We ran DFT-PBEsol on rutile VO₂(100) surface (P4₂/mnm, tetragonal) (slab thickness = 11.3 Å) and found that its average DOS within approximately ±0.2 eV of the Fermi level is 0.472 states/eV per atom, its spin polarization P close to the Fermi level is 79.62 % and its highest spin magnetic moment among all atomic sites is 0.975 Bohr magnetons.
When HfZrSe2Te2 (C2/m) is calculated with rVV10, the average DOS within approximately ±0.2 eV of the Fermi level is 0.195 states/eV per atom.
We ran DFT (LDA) on WC-type TaN(11-20) surface (slab thickness = 10.3 Å) and found that its average DOS within approximately ±0.2 eV of the Fermi level is 0.439 states/eV per atom.
We ran DFT (LDA) on a two-dimensional crystal of monoclinic VBiP₂Br₂ (Pm, monoclinic) (1L) (remark: doubtful) and found that its average DOS within approximately ±0.2 eV of the Fermi level is 0.342 states/eV per atom.
When hexagonal GaTe (P6₃/mmc, hexagonal) is calculated with PBEsol+D3(BJ) (remark: doubtful), the average DOS within approximately ±0.2 eV of the Fermi level is 0.019 states/eV per atom.
When Ru(10-10) surface (slab thickness = 9.3 Å) is calculated with DFT-PBEsol, the average DOS within approximately ±0.2 eV of the Fermi level is 1.241 states/eV per atom.
When a (001) thin film of Pt₂Mo (≈12 Å thick, Pt → Pd substitution at the outermost Pt sites) is calculated with DFT-PBEsol, the average DOS within approximately ±0.2 eV of the Fermi level is 0.931 states/eV per atom.
When trigonal Co₂NiSiGe(11-20) surface (P3m1, trigonal) (slab thickness = 3.8 Å) is calculated with rSCAN, the average DOS within approximately ±0.2 eV of the Fermi level is 0.932 states/eV per atom.
We ran DFT (LDA) on the (110) surface of MoB4 (Immm) (10.1 Å film) and found that its average DOS within approximately ±0.2 eV of the Fermi level is 0.244 states/eV per atom.
When α-Ti(10-10) surface (slab thickness = 15.1 Å) is calculated with DFT-PBEsol, the average DOS within approximately ±0.2 eV of the Fermi level is 1.422 states/eV per atom.
When orthorhombic Mn₂WB₄(010) surface (Immm, orthorhombic) (slab thickness = 7.7 Å) is calculated with DFT-PBE, the average DOS within approximately ±0.2 eV of the Fermi level is 0.477 states/eV per atom, the spin polarization P close to the Fermi level is 5.81 % and the highest spin magnetic moment among all atomic sites is 2.543 Bohr magnetons.
When trigonal Sn₂Si₃C₄Ge(11-20) surface (P3m1, trigonal) (slab thickness = 6.9 Å) is calculated with DFT (LDA), the average DOS within approximately ±0.2 eV of the Fermi level is 0.195 states/eV per atom.
When the (0001) surface of C40 NbSi2 (P6422) (8.8 Å film) is calculated with DFT-PBE, the average DOS within approximately ±0.2 eV of the Fermi level is 0.769 states/eV per atom.
When orthorhombic Al₄TaTi(010) surface (Amm2, orthorhombic) (slab thickness = 3.9 Å) is calculated with r²SCAN+SOC, the average DOS within approximately ±0.2 eV of the Fermi level is 0.543 states/eV per atom.
We ran vdW-DF2 on tetragonal CuO (P4₂/mmc, tetragonal) and found that its average DOS within approximately ±0.2 eV of the Fermi level is 0.536 states/eV per atom and its avg. Fermi velocity vF is 3.018 10⁵ m/s.
When a (10-10) thin film of Sr (≈11 Å thick, Sr → Mg substitution at the outermost Sr sites) is calculated with DFT-PBEsol, the average DOS within approximately ±0.2 eV of the Fermi level is 1.293 states/eV per atom.
When MnP-type NiSi(100) surface (slab thickness = 5.1 Å) is calculated with AM05, the average DOS within approximately ±0.2 eV of the Fermi level is 0.729 states/eV per atom.
When orthorhombic Nb₂CN (Imm2, orthorhombic) is calculated with DFT-PBEsol, the average DOS within approximately ±0.2 eV of the Fermi level is 0.501 states/eV per atom and the avg. Fermi velocity vF is 3.485 10⁵ m/s.
We ran DFT-PBE on monoclinic VNbSnS₆ (Cm, monoclinic) and found that its average DOS within approximately ±0.2 eV of the Fermi level is 0.389 states/eV per atom, its spin polarization P close to the Fermi level is 22.55 % and its highest spin magnetic moment among all atomic sites is 1.195 Bohr magnetons.
When trigonal Si₂GeSn (P3m1, trigonal) is calculated with AM05 (remark: doubtful), the average DOS within approximately ±0.2 eV of the Fermi level is 0.045 states/eV per atom.
When monoclinic SrBa₂Si₆(010) surface (C2/m, monoclinic) (slab thickness = 4.0 Å) is calculated with DFT-PBEsol (remark: doubtful), the average DOS within approximately ±0.2 eV of the Fermi level is 0.532 states/eV per atom.
When cubic Li₂LuMg(110) surface (Fm-3m, cubic) (slab thickness = 5.0 Å) is calculated with WC, the average DOS within approximately ±0.2 eV of the Fermi level is 0.939 states/eV per atom.
When the (010) surface of Pt2GeSi (Pmc21) (6.0 Å film) is calculated with DFT-PBEsol (remark: doubtful), the average DOS within approximately ±0.2 eV of the Fermi level is 0.542 states/eV per atom.
When trigonal CuAuSb₂(10-10) surface (P-3m1, trigonal) (slab thickness = 3.7 Å) is calculated with DFT-PBE, the average DOS within approximately ±0.2 eV of the Fermi level is 0.249 states/eV per atom.
We ran DFT-PBE on tetragonal SnCoAg₂(100) surface (P4/nmm, tetragonal) (slab thickness = 4.1 Å) and found that its average DOS within approximately ±0.2 eV of the Fermi level is 1.082 states/eV per atom.
When orthorhombic NiCoRu₂ (Pmmm, orthorhombic) is calculated with DFT-PBEsol, the average DOS within approximately ±0.2 eV of the Fermi level is 1.251 states/eV per atom, the avg. Fermi velocity vF is 3.595 10⁵ m/s, the spin polarization P close to the Fermi level is -7.41 %, the G_Hill is 152.1 GPa, the Young's modulus (Voigt–Reuss–Hill average) is 388.6 GPa and the highest spin magnetic moment among all atomic sites is 0.978 Bohr magnetons.
We ran BLYP on monoclinic Al₄Ni₃(001) surface (C2/m, monoclinic) (slab thickness = 13.6 Å) and found that its average DOS within approximately ±0.2 eV of the Fermi level is 0.516 states/eV per atom.
We ran DFT-r2SCAN on the (100) surface of TaMoN (P4/nmm) (6.2 Å film) and found that its average DOS within approximately ±0.2 eV of the Fermi level is 0.643 states/eV per atom.
We ran DFT-PBEsol on Mn2CoO3 (Immm) and found that its average DOS within approximately ±0.2 eV of the Fermi level is 0.571 states/eV per atom, its spin polarization P close to the Fermi level is 5.69 % and its highest spin magnetic moment among all atomic sites is 3.734 Bohr magnetons.
We ran DFT-PBEsol on Pd and found that its average DOS within approximately ±0.2 eV of the Fermi level is 2.245 states/eV per atom and its avg. Fermi velocity vF is 2.773 10⁵ m/s.
When a (0001) thin film of TaGe₂ (≈11 Å thick, Ge → Al substitution at the outermost Ge sites) is calculated with DFT-PBEsol, the average DOS within approximately ±0.2 eV of the Fermi level is 0.603 states/eV per atom.
When a two-dimensional crystal of 1T-TiSe₂ (P-3m1, trigonal) (1L) is calculated with DFT (LDA), the average DOS within approximately ±0.2 eV of the Fermi level is 0.324 states/eV per atom.